Simulation summary

According to transition-state theory on HSE06-D3(BJ)//r2SCAN+rVV10, the reaction [C6H5N]H* + MoO2Cl2 → [C6H5N]MoO2Cl* + HCl at a full inhibitor layer of aniline (bound by aniline → C6H6N* + H*; 1.4 per nm²), less one molecule per cell, on dried amorphous SiO2 surface exposing strained Si sites (free OH density 1.4 nm⁻²) (1.45 nm² slab cell, gas phase at 10 Pa) (remark: not checked against measurements; its electronic state is in doubt; one patch of a glass that a learned potential made; the slab has a lower form; with estimated vibrations) has a log10 of the net rate per site in s⁻¹ at 250 °C, ignoring competing reactions of -6.2, a log10 of the net rate per site in s⁻¹ at 400 °C, ignoring competing reactions of -4.9 and a log10 of the net rate per site in s⁻¹ at 550 °C, ignoring competing reactions of -4.0.

According to transition-state theory on optB88-vdW//r2SCAN+rVV10, the reaction O-H* + WOCl4 → O-WOCl3* + HCl on amorphous Al2O3 with 7.2 OH per nm² (1.11 nm² cell, gas at 10 Pa) (remark: r2SCAN+rVV10 missed its lab check on sticking probabilities; a higher saddle may lie on the way; includes a surface proton's move; one patch of a glass that a learned potential made; other bonds change too; the slab has a lower form) has a log10 of the net rate per site in s⁻¹ at 150 °C, ignoring competing reactions of 4.1, a log10 of the net rate per site in s⁻¹ at 250 °C, ignoring competing reactions of 4.1, a log10 of the net rate per site in s⁻¹ at 350 °C, ignoring competing reactions of 4.1 and a log10 of the net rate per site in s⁻¹ at 450 °C, ignoring competing reactions of 4.0.

At the transition-state theory on optB88-vdW//r2SCAN+rVV10 level, the reaction [C4H7O2]* + HfCl4 → Cl* + [C4H7O2]HfCl3 at a full inhibitor layer of butanoic acid (bound by nPrCOOH + NH2* → C4H7O2* + NH3; 4.3 per nm²) on amorphous Si3N4 with 4.3×10¹⁴ cm⁻² NH2 and 4.3×10¹⁴ cm⁻² NH (1.16 nm² slab cell, gas phase at 10 Pa) (remark: not checked against measurements; a higher saddle may lie on the way; an unconfirmed saddle; its edge-sharing tetrahedra may be unusually reactive; one patch of a glass that a learned potential made; the separated products may be too high; the slab has a lower form; with estimated vibrations) shows a log10 of the net rate per site in s⁻¹ at 150 °C, ignoring competing reactions of -22.5, a log10 of the net rate per site in s⁻¹ at 250 °C, ignoring competing reactions of -18.5 and a log10 of the net rate per site in s⁻¹ at 350 °C, ignoring competing reactions of -15.8.

At the transition-state theory on optB88-vdW//r2SCAN+rVV10 level, the reaction O-H* + Ru(tmm)(CO)3 → O-Ru(CO)3(tmm·H)* (Ru(tmm)(CO)3 = tricarbonyl(trimethylenemethane)ruthenium) on a-HfO2 slab with 6.7 surface OH per nm² (1.19 nm² slab cell, gas phase at 10 Pa) (remark: r2SCAN+rVV10 missed its lab check on sticking probabilities; one patch of a glass that a learned potential made; the product can fall back, so it assumes a further step that takes 1 s) shows a log10 of the net rate per site in s⁻¹ at 150 °C, ignoring competing reactions of -7.2, a log10 of the net rate per site in s⁻¹ at 250 °C, ignoring competing reactions of -8.6, a log10 of the net rate per site in s⁻¹ at 350 °C, ignoring competing reactions of -9.5 and a log10 of the net rate per site in s⁻¹ at 450 °C, ignoring competing reactions of -10.2.

According to transition-state theory on optB88-vdW//r2SCAN+rVV10, the reaction [C2H5O]* + Hf(NEtMe)4 → NEtMe* + [C2H5O]Hf(NEtMe)3 (Hf(NEtMe)4 = tetrakis(ethylmethylamido)hafnium) at a full inhibitor layer of ethanol (bound by EtOH → C2H5O* + ½ H2; 6.7 per nm²), less one molecule per cell, on bare tungsten(110) (1.48 nm² slab cell, gas phase at 10 Pa) (remark: not checked against measurements; an inhibitor lifts off the surface, over an unknown barrier; from a constrained structure, not a true saddle; the final products' energy is unknown; the reference layer relaxed to a lower form; with estimated vibrations) has a log10 of the net rate per site in s⁻¹ at 150 °C, ignoring competing reactions of -34.5, a log10 of the net rate per site in s⁻¹ at 250 °C, ignoring competing reactions of -29.3 and a log10 of the net rate per site in s⁻¹ at 350 °C, ignoring competing reactions of -25.8.